First-principles data

[r2SCAN] Te solute occupying a host-atom site in the Σ5 (310)/[001] symmetric tilt GB of fcc Cu, one Te atom per 0.20 nm² of boundary, pulled along its normal at 0 K with the lateral lattice held, 40-site bicrystal 3.6 Å across at its narrowest with boundaries 12 Å apart, strain counted from the clean bicrystal's length: distance between the Cu-Cu neighbours that the load stretches most (at 0% strain) = 2.57 Å, radius of the largest void, to the nearest nucleus (at 0% strain) = 2.0 Å